Simulation summary

[DFT (PBEsol)] Co (Fm-3m), solute Sn on the (111) surface, unreconstructed, with the B step (close-packed, with a triangular microfacet), on the vicinal (332) surface with terraces 11.3 Å wide, one Sn per 7.3 Å of step, with Sn attached to the step as an adatom (remark: converged only to about 0.04 eV): change in the work function from the clean surface's = -0.03 eV
[DFT (PBEsol)] ruthenium (P63/mmc), adsorbed S* on the (0001) facet, unreconstructed, with the A step (close-packed, with a square microfacet), on the vicinal (01-19) surface with terraces 10.5 Å wide on average, between A and B steps in turn, one S per 8.1 Å of step, with S in the terrace's middle, in an hcp hollow, bonded to 3 Ru of the terrace (remark: converged only to about 0.04 eV): change in the work function from the clean surface's = 0.01 eV